With harmonic transition-state theory on RPBE//rev-vdW-DF2, we obtain for the fragmentation of surface-bound Mo(C<sub>6</sub>H<sub>6</sub>)<sub>2</sub>(NH<sub>3</sub>) into surface-bound Mo(C<sub>6</sub>H<sub>6</sub>)<sub>2</sub> and NH<sub>3</sub> on the (001) face of beta-Mo<sub>2</sub>N terminated by molybdenum and nitrogen (remark: an adsorbed state has a lower form, perhaps behind a barrier; the program warned about an electronic state; a lower minimum than the products' lies just after the saddle; no saddle, as the path falls straight to the products) a log10 k<sub>b</sub> (s⁻¹ per site, unit coverages) at 300 °C of 13.1.
Calculations on a bilayer of H-MoSTe (Te-Mo-S from the bottom) on MoSe2 midway between AbA BcB and AbA CaC stacking (anion positions in capital letters, lowest plane first, strained to remove the lattice mismatch) with optB86b-vdW (remark: not checked against measurements) yield an electrostatic potential step Δφ across the slab (vacuum above minus below) of -1321.4 mV.
Calculations on a short-circuited Pt(111)/wurtzite Al<sub>0.67</sub>Sc<sub>0.33</sub>N(0001)/Pt(111) capacitor (8 cation planes, ordered alloy with zigzag chains of the minority cation, fcc Pt strained to the film, abrupt single-domain model, first metal plane of the top electrode replaced by Nb, polarization pointing toward the top interface) with PBEsol on r2SCAN+rVV10 geometries (remark: not checked against measurements; an electrode reconstructed) yield a shift of the top interface's electron barrier from the unmodified interface's of -0.50 eV.
Calculations on the band of the N-C stretch of CH2 bonded to C and N (mixed with the N-C stretch of CH3 bonded to N; the highest in wavenumber of 3 such; one mode per cell) at the reacting site before the step O-H* + O-Hf(NEtMe)3* → (O)2Hf(NEtMe)2* + HNEtMe (earlier: Hf(NEtMe)4 binds at O-H and loses NEtMe as HNEtMe) on a-SiO<sub>2</sub> (4.1 OH/nm²) (in-plane cell area of 1.5 nm²) with r2SCAN+rVV10 (remark: not checked against measurements; one small patch, and a learned potential made the glass) yield an absolute IR intensity A per cell (E-field perpendicular to the surface) of 3.8 km/mol.
With r2SCAN meta-GGA, we obtain for an H atom (neighbours Ga at 1.72 Å (which has 3 O), Ga at 1.74 Å (4 O); nearest O at 2.69 and 2.82 Å) at an O vacancy holding one H (charge 0; as H on metal; the missing O was bonded to 2 Ga and 1 Zn; nearest metals Ga at 1.8 Å, Ga at 1.9 Å, Zn at 3.3 Å, Ga at 3.3 Å and Ga at 3.3 Å) in amorphous Ga-Zn-O with Ga:Zn = 2:1 (remark: not checked against measurements; a learned potential made the glass; the structure isn't a minimum in HSE06; it may ionize in a larger cell; this form is never the stable one in HSE06) a ¹H a<sub>iso</sub> of 9.9 MHz, a ¹H HFCC (smallest-magnitude principal component) of 8.0 MHz, a ¹H HFCC (intermediate-magnitude principal component) of 8.2 MHz and a largest-magnitude principal value of the ¹H hyperfine tensor of 13.6 MHz.
With r2SCAN meta-GGA, we obtain for Pca2₁ ZrO<sub>2</sub> (+1% biaxially strained (011) film, homogeneous polarization reversal along the T-phase path) (remark: the same calculation in r2SCAN+rVV10 missed its lab check; real films switch at far lower fields) a forward intrinsic coercive field (maximum-slope estimate from the switching path) of 9.9 MV/cm and an intrinsic E<sub>c</sub> from the steepest slope of the path (backward) of 10.1 MV/cm.
With r2SCAN+rVV10, we obtain for one N2 molecule on free-standing pristine graphene (remark: r2SCAN+rVV10 missed its lab check on the few such cases measured; bonds of the sheet break open; one such state, which may not be the lowest) an energy with respect to the free gas in the chemisorbed configuration of 6.57 eV.
Calculations on the band of the antisymmetric N-C stretch of CH3 bonded to N (one mode per cell) at the reacting site after the step Ge-H* + SiMe3(NMe2) → Ge-NMe2* + SiHMe3 on H-passivated Ge(100)-2×1 surface made up of H–Ge–Ge–H dimers (in-plane cell area of 1.3 nm²) with GGA-PBEsol (remark: not checked against measurements; the product may have lower forms) yield an absolute IR intensity A per cell (E-field perpendicular to the surface) of 2.6 km/mol.
With r2SCAN+rVV10, we obtain for the reaction Si-C + HCl → Si-Cl + H-C of one molecule with one Si-C bond in a-SiC:H with 42 at.% H (modeled as Si<sub>40</sub>C<sub>44</sub>H<sub>60</sub>) (a 1.89-Å bond chosen so that the product is low in energy, with 4 C on the attacked Si and 1 H plus 3 Si on the leaving C at 84°, 113° and 116° to the bond) (remark: barely checked against measurements; the glass is a bond-switching model; probably about 0.2 eV too low, to judge by coupled cluster on molecules) a transition-state energy relative to the gas-phase molecule and pristine glass of 1.53 eV and an energy barrier relative to the most stable pre-reaction complex at the bond of 1.48 eV.
With r2SCAN ΔSCF on HSE06+D3(BJ) geometries, we obtain for an O atom (bonded to 2 Si at 1.62 Å with an angle of 129°; 5.3 Å from the defect's centre; 6.3 Å into the amorphous SiO2 from the interface) at an O vacancy (charge 0; 2.7 Å into the amorphous SiO2 from the interface) in a stack of a-SiO<sub>2</sub>-coated MoS<sub>2</sub> monolayer (remark: atoms' shifts narrowly missed their lab check; one small model of the interface) an O 1s core-level shift relative to the same atom in the defect-free structure of 0.01 eV.
With rev-vdW-DF2//r2SCAN+rVV10, we obtain for the reaction Sn(tfac)2* + F* + Htfac(g) → Sn(tfac)3* + HF(g) (tfac = trifluoroacetylacetonate) at a top Sn atom (originally bonded to 6 F) on SnF<sub>4</sub> (001) (surface area of 1.65 nm² per cell) (remark: not checked against measurements; a state may be metastable; crowded by its periodic images) an energy of reaction for ligand uptake of 0.82 eV.
Calculations on a short-circuited TiN(111)/HfO<sub>2</sub>(001)/TiN(111) capacitor with a polar Pca2_1 film and Ti-terminated electrodes (8 cation planes thick, rock-salt TiN strained to fit the film, abrupt single-domain model, polarization counted from cubic fluorite, with 1 O removed for each outermost cation at its top interface) with LDA on r2SCAN+rVV10 geometries (remark: not checked against measurements; an energy is sensitive to spin) yield an energy difference between the two polarisation directions (upward minus downward) of -0.18 J/m2.